First-principles data

Q: What does DFT (PBE) give for the lithium iron niobium oxide Li3Fe3NbO8 [R-3m] (+1.5% strain along the [0001] axis, no transverse cell relaxation) (remark: doubtful)?
A: The electronic density of states near the Fermi level (within about 0.4 eV) is 0.327 states/eV per atom and the spin polarization ratio near the Fermi energy is -76.89 %.